First-principles data

| Formula | Space group | System | Functional | Remark | Formation energy [eV/atom] |
|---|---|---|---|---|---|
| Au$_2$Ga | I4/mmm | - | TM | - | -0.12 |
| Sb$_3$TeS | P2/c | 2/2 superlattice | r²SCAN | - | -0.07 |
| Cs$_2$BiSbS$_4$ | P3m1 | 3/3 superlattice | PET-OMAD-S (machine-learned potential) | - | -0.75 |
| Ti$_2$TaNbBi$_2$ | P4mm | 1/1 superlattice | r²SCAN | - | 0.01 |
| TaNbAl$_6$ | P4/nmm | 2/2 superlattice | MS-PBEl | - | -0.38 |
| ZrTiSi$_2$ | Pmn2$_1$ | - | PBEsol | - | -0.92 |
| MoWAl$_{10}$ | P321 | 2/2 superlattice | rSCAN | - | -0.23 |
| Hg$_4$SrAs$_2$ | R$\bar{3}$m | - | PET-OMAD-S (machine-learned potential) | - | -0.21 |
| Sc$_2$SeSF$_2$ | P2$_1$/m | 4/4 superlattice | PET-MAD-S 1.6 (machine-learned potential) | - | -2.95 |
| TaCoCu2 | Pmmn | - | r²SCAN | - | 0.02 |
| BaGa$_3$Al | I4mm | - | PBEsol | - | -0.41 |
| Ta3Nb3Zn2 | R-3 | 2 + 2 superlattice | WC | doubtful: it includes the strain energy of another functional's geometry | 0.03 |
| TaCo$_2$Al | Fm$\bar{3}$m | - | r²SCAN | - | -0.52 |
| CoRuCuAl$_2$ | P4mm | 1/1 superlattice | r²SCAN+rVV10 | doubtful: it includes the strain energy of another functional's geometry | -0.32 |
| La$_2$Rh$_4$Si$_4$ON | P4/mmm | 1/1 superlattice | r²SCAN | - | -1.43 |
| Cs$_2$Tl$_2$NiPdSe$_4$ | Pmm2 | 1/1 superlattice | PBEsol | - | -0.56 |